Computed values

DFT-PBEsol gives Cd2SeTe (R-3m) an atomic volume of 24.7 Å3/atom. SevenNet-0 (machine-learned potential) gives ordered Sn0.5Ge0.5 (P6_3/mmc, hexagonal) an atomic volume of 25.4 Å3/atom. DFT-PBEsol predicts that ScTiN2 (P4/mmm) has an atomic volume of 10.1 Å3/atom. DFT-r2SCAN predicts that Ba2ZrTiO6 (P4/mmm) has an atomic volume of 13.8 Å3/atom.